CdPb<sub>6</sub>STe<sub>6</sub> [R3m, #160] | HSE06 | ΔE<sub>f</sub>: -0.5 eV/atom
Ag<sub>2</sub>CaP [Cm, #8] | LDA | ΔE<sub>f</sub>: -0.4 eV/atom
N<sub>3</sub>NbTiV [Cm, #8] | PBEsol | ΔE<sub>f</sub>: -1.4 eV/atom
AgBaMg<sub>2</sub>Zn [I4mm, #107] | r²SCAN+D3(BJ)+SOC | ΔE<sub>f</sub>: -0.2 eV/atom